Simulation summary

LDA run on GeSi2N4 in Pm, neutral N vacancy (site 6 of 8), 28-atom cell (remark: doubtful) finished: net spin magnetic moment per cell = 0.058 μB, highest spin moment of any atom = 0.028 μB
PBE+D3(BJ) run on GeSn3 in P2/m finished: mean density of states in a window of roughly ±0.4 eV centred on E_F = 0.114 states/eV per atom
HSE03 run on Sn2GeSi3N8 in C2, neutral Ge-on-Sn antisite, 28-atom cell finished: calculated largest gap near E_F = 2.740 eV, calculated occupied-unoccupied gap = 2.740 eV
PET-OMat-S (machine-learned potential) run on BaZn2 in Imma finished: volume = 29 Å³/atom
PBEsol run on orthorhombic YS (yttrium monosulfide) in Immm, #71 finished: mean density of states in a window of roughly ±0.4 eV centred on E_F = 0.423 states/eV per atom, Drude plasma energy ħω_p averaged over directions = 7.015 eV, orientation-averaged ρλ product = 9.477 10⁻¹⁶ Ω m²
r²SCAN run on rock-salt cadmium sulfide, S_i^{0}, 32-atom cell finished: largest displacement of a host atom = 0.965 angstrom
PBEsol+D3(BJ) run on orthorhombic PbSi2C3 in Imm2, #44, Ge_Si, 1 in 10 (remark: doubtful: it includes the strain energy of another functional's geometry) finished: ΔE_sub = 1.3 eV
MACE-MPA-0 (machine-learned potential) run on monoclinic In3GaAl2N6 in Cm, #8 finished: bulk modulus K = 136 GPa
PET-OMat-S (machine-learned potential) run on Co2ZrSi2 in I4/mmm, Ru substituting for Co, 1 in 10 finished: ΔE_sub = 0.2 eV
optB88-vdW run on Co3NiSi4 in R3 finished: mean density of states in a window of roughly ±0.4 eV centred on E_F = 0.336 states/eV per atom
PBE+D3(BJ) run on monoclinic HfZrS4 in C2/m, #12, two-dimensional (2D) nanosheet, 3 layers finished: cleavage energy = 0.4 J/m²
r²SCAN run on orthorhombic Hf2Zr2NbC3N2 in Imm2, #44 finished: average distance from Zr to its 6 nearest neighbors = 2.297 angstrom
SevenNet-l3i5 (machine-learned potential) run on HfO2 in P42/nmc, (100) surface, 10.8 Å film finished: surface energy = 1.0 J/m²
SevenNet-0 (machine-learned potential) run on In3Ga2P3As2 in Imm2, (010) surface, 8.1 Å film finished: surface energy = 0.5 J/m²
PBEsol+D3(BJ) run on rhombohedral RbAsF6 (rubidium hexafluoroarsenate) in R-3, #148, (11-20) facet, 3.8 Å film finished: electron affinity = 3.3 eV
PBEsol run on Si2GeSn in R3m, (11-20) surface, 6.1 Å film, hydrogen-capped finished: E_vac − E_VBM = 4.7 eV
PBE+D3(BJ) run on InAs (indium arsenide), thin film exposing the (110) face, about 9 Å thick finished: electron affinity = 4.0 eV
PBE run on tetragonal GeSi5N8 in I-4, #82, H_i^{0}, 28-atom cell finished: largest displacement of a host atom = 0.276 angstrom
PET-MAD-S 1.6 (machine-learned potential) run on (001) FeB-type zirconium monosilicide surface, 7.9 Å film finished: surface energy = 2.3 J/m²
PBEsol run on B1 barium oxide finished: volume = 21 Å³/atom
PBE run on rhombohedral TiSiC2 in R3m, #160 finished: lattice parameter along the a axis = 3.192 angstrom, cell parameter along the c axis = 16.11 angstrom
r²SCAN run on tetragonal PdAg3 in I4/mmm, #139 finished: formation enthalpy = -0.1 eV atom⁻¹
r²SCAN run on hexagonal LaAuIn in P-62m, #189 finished: mean density of states in a window of roughly ±0.4 eV centred on E_F = 0.511 states/eV per atom
PBEsol run on trigonal WMoSeTe3 in P3m1, #156, P_Te (site 1 of 3), 1 in 12 (remark: doubtful: the moment doesn't fit the electron count, so bands are partly filled on this k-mesh) finished: net spin magnetic moment per cell = 0.676 μB, highest spin moment of any atom = 0.190 μB
PBE run on cubic Ba4SeS3 in Pm-3m, #221 finished: bulk modulus K = 40 GPa
PBEsol run on trigonal SrMg2N2 in P-3m1, #164, Sr_i^{0}, 30-atom cell, from the pure elements (remark: doubtful: it includes the strain energy of another functional's geometry) finished: defect formation enthalpy ΔH_f = 6.2 eV
PBEsol run on rhombohedral MoRe3S4Te4 in R3m, #160, Al_Mo, 1 in 4 finished: mean density of states in a window of roughly ±0.4 eV centred on E_F = 0.329 states/eV per atom
r²SCAN run on rhombohedral Hf2Zr2N3 in R3m, #160, C_N (next to 3 Hf and 3 Zr), under -0.8% of biaxial strain in the (0001) plane (on the ordered crystal's own axes), 1 in 12 (remark: doubtful: it includes the strain energy of another functional's geometry) finished: ΔE_sub = 1.7 eV
PBEsol run on Hf2CN in P-3m1, neutral Hf vacancy, 36-atom cell, from the pure elements finished: defect formation enthalpy ΔH_f = 6.5 eV
LDA run on (110) NaCl-type strontium oxide surface, 3.6 Å film finished: mean NN distance = 2.273 angstrom, z_max − z_min of the slab's atomic positions = 1.611 angstrom, separation of the closest pair of atoms = 2.273 angstrom
MACE-MPA-0 (machine-learned potential) run on hexagonal HfZr2NbN4 in P-6m2, #187 finished: formation enthalpy = -1.6 eV atom⁻¹
LDA run on monoclinic HfZrP2Cl2 in Pm, #6, two-dimensional (2D) nanosheet, 1 layer (remark: doubtful) finished: electron affinity = 4.8 eV